At the PBE0@PBE level, a two-dimensional (2D) nanosheet of ordered Sn0.5Ge0.5Se0.75Te0.25 (Pm, no. 6) (2-layer-thick film) shows a theoretical electronic band gap of 1.19 eV. According to PBEsol+D3(BJ), intermetallic SrAl4 (I4/mmm, no. 139) has a theoretical electronic band gap of 0.00 eV. According to GGA-PBEsol, the orthorhombic stannous fluoride(001) surface (film thickness 12.4 Å) has a theoretical electronic band gap of 3.36 eV. At the GGA-PBEsol level, the ordered Zr0.5Ti0.5Ge(010) surface (Amm2, no. 38) (film thickness 7.7 Å) shows a theoretical electronic band gap of 0.00 eV. As measured, bulk GeTe (R3m) has an optical gap of 0.8 eV (crystalline, approximate absorption edge, probably Burstein-shifted above the true gap). At the GGA-PBE level, the cubic germanium telluride(100) surface (film thickness 6.0 Å) shows a theoretical electronic band gap of 0.53 eV. At the r²SCAN level, the ordered Sc0.75Al0.25N(11-20) surface (R-3m, no. 166) (film thickness 6.3 Å) shows a theoretical electronic band gap of 1.53 eV. According to LDA, marcasite-type nickel diantimonide has a theoretical electronic band gap of 0.00 eV. According to LDA, a (100)-oriented surface of lanthanum iron silicide (LaFe2Si2) (I4/mmm, no. 139) (film thickness 8.1 Å) (remark: doubtful) has a theoretical electronic band gap of 0.00 eV.